HSE06 (relaxed in HSE06) predicts that an O vacancy holding one H in amorphous SnO2 (Fermi level at the conduction band minimum, against ½O2 and ½H2) (remark: a learned potential made the glass; not checked against measurements; some of its traps are shallow in r2SCAN, and may ionise in a larger cell; at some sites another trap is over 1 eV lower) has a standard deviation of the formation energy over sites, charge state -1 of 0.86 eV. HISS predicts that F on O's site in amorphous In-Zn oxide (In:Zn = 1:2) (Fermi level at the conduction band minimum, against ½F2 and ½O2) (remark: a learned potential made the glass; not checked against measurements; some sites trap no further electrons) has a standard deviation of the formation energy over sites, charge state +1 of 0.35 eV. DD-PBE0 gives interstitial H in amorphous InGaZnO4 (cooling rate of 3 × 10¹² K/s) (Fermi energy at EC, chemical potential set by ½H2) (remark: a learned potential made the glass; not checked against measurements) a standard deviation of the formation energy over sites, charge state +1 of 0.20 eV. HISS gives an H atom trapped in an O vacancy in amorphous In-Ga-Sn-Zn oxide (In:Ga:Sn:Zn = 2:1:1:2) (EF = E_CBM, μ referenced to ½O2 and ½H2) (remark: a learned potential made the glass; not checked against measurements) a standard deviation of the formation energy over sites, charge state +1 of 0.59 eV. HSE06 gives interstitial Cl in amorphous In-Ga-Zn-O with an In:Ga:Zn atomic ratio of 4:1:1 (Fermi energy at EC, chemical potential set by ½Cl2) (remark: a learned potential made the glass; not checked against measurements) a standard deviation of the formation energy over sites, charge state -1 of 0.31 eV. HSE06 predicts that a substitutional H on an O site in amorphous indium scandium oxide (In/Sc = 5/1) (EF = E_CBM, μ referenced to ½O2 and ½H2) (remark: a learned potential made the glass; not checked against measurements; some of its traps are shallow in r2SCAN, and may ionise in a larger cell; at some sites another trap is over 1 eV lower) has a standard deviation of the formation energy over sites, charge state -1 of 0.56 eV.